Formula; Case; Method; Remark; ΔrH(298 K) [eV]
reaction 2 NiCp(NO)(g) + 3 Al(CH3)3(g) → Ni2Al3(s) + 2 CpH(g) + HCN(g) + 2 CO(g) + 1/2 N2(g) + 6 CH4(g); -; CCSD(T) with measured sublimation enthalpies and rev-vdW-DF2's formation energy of the solid; -; -7.22
reaction 5 MoOCl4(g) + 13/2 Si2H6(g) → Mo5Si3(s) + 5 SiCl4(g) + 5 SiO(g) + 39/2 H2(g); -; CCSD(T) with measured sublimation enthalpies and rev-vdW-DF2's formation energy of the solid; -; -18.83
reaction Ni(Me-amd)2(g) + SiH4(g) → Ni(s) + [CH3][N]1[SiH]2[N]([CH3])[C]12[CH3](g) + C2H6(g) + 2 CH2NH(g); Me-amd: N,N'-dimethylacetamidinate; ωB97M(2) with measured sublimation enthalpies; the same calculation in ωB97M-V missed its lab check; 1.12
the reaction WF6(g) + 3/2 CH3OH(g) → W(s) + 3/2 CO(g) + 6 HF(g); -; ωB97M(2) with measured sublimation enthalpies; the same calculation in ωB97M-V missed its lab check; 3.68